Calculated properties

Calculations on KLiO5Si2 in P2_1 with G0W0 from r2SCAN, before the exciton yield a calculated G0W0 band gap without excitonic effects of 8.33 eV.
Calculations on O22Sn5W8 in P6_3/m with G0W0 from r2SCAN, before the exciton yield a calculated G0W0 band gap without excitonic effects of 2.57 eV.
With G0W0 from r2SCAN, before the exciton, we obtain for BiNa3O4 in P2/c a calculated G0W0 band gap without excitonic effects of 3.25 eV.
Calculations on Li4SeO5 in C2/c with G0W0 from r2SCAN, before the exciton yield a calculated G0W0 band gap without excitonic effects of 6.47 eV.